- a-Ta₂O₅, reaction Ta-O + HF → Ta-F + H-O of one molecule with one Ta-O bond, product state at one 2.01 Å bond chosen for a low-energy transition state, attacked Ta bonded to 5 O, leaving O bonded to 3 Ta at 100° and 141° to that bond: r2SCAN+rVV10 (remark: a learned potential made the glass; the attacked bond doesn't fully break) Bader charge of the attacked Ta 3.01 e, Bader charge of the leaving O -1.33 e, Bader charge of the molecule's F -0.69 e, Bader charge of the transferred H 0.67 e
- a-Ta₃N₅, reaction Ta-N + H2O → Ta-OH + H-N of one molecule with one Ta-N bond, at one 1.93 Å bond picked for a low transition state and for a low product, with the attacked Ta bonded to 6 N, and the leaving N to 2 Ta at an angle of 145° to the bond, at the transition state: r2SCAN+rVV10 (remark: a learned potential made the glass; other bonds change too; the attacked bond doesn't fully break) Bader charge of the attacked Ta 2.62 e, Bader charge of the leaving N -1.40 e, Bader charge of the molecule's O -1.29 e, Bader charge of the transferred H 0.58 e